Simulation summary

formula	case	functional	remark	result
oxygen vacancy near the a-ZrO$_{2}$/a-SiO$_{2}$ interface	3.1 Å into the amorphous SiO2 from interface 1, at a site bonded to 2 Si	r²SCAN	one site in one model; a metastable level in HSE06; the same calculation in HSE06 missed its lab check	(+2/+1) charge transition level above the a-ZrO$_{2}$ VBM 2.44 eV; (+1/0) charge transition level above the a-ZrO$_{2}$ VBM 1.63 eV
H_i point defect near the interface of a-ZrO$_{2}$ on a-Al$_{2}$O$_{3}$	2.2 Å into the amorphous Al2O3 from interface 1, bonded to 1 O at charge +1, bonded to 1 Al at charge -1	HSE	one site in one model; a metastable level; the H stays a proton, with its electrons on the stack's own atoms; this method missed its lab check	(+1/0) charge transition level above the a-ZrO$_{2}$ VBM 4.74 eV; energy from the +1/0 transition level up to the amorphous ZrO$_{2}$ CBM 0.32 eV; (+1/0) charge transition level above the a-Al$_{2}$O$_{3}$ VBM 4.71 eV; energy from the +1/0 transition level up to the amorphous Al$_{2}$O$_{3}$ CBM 0.72 eV; (0/-1) charge transition level above the a-ZrO$_{2}$ VBM 3.36 eV; energy from the 0/-1 transition level up to the amorphous ZrO$_{2}$ CBM 1.70 eV